First-principles data

formula	space group	case	method	vacuum work function [eV]
Ca4Sn2N	-	(001) thin film, roughly 7 angstroms thick, using the ordered phase's crystallographic axes, outermost calcium atoms replaced by cadmium	LDA	4.7
WMoGeSi3(010) surface	Cmcm, no. 63	thickness t = 4.0 Å	HSE06	4.6
TiNiAl2(11-20) surface	P3m1, no. 156	thickness t = 9.8 Å	vdW-DF-cx	3.8
ordered Mg0.8Zn0.2Ag	-	(110) thin film, approximately 9 Å thick	HSE12s	4.1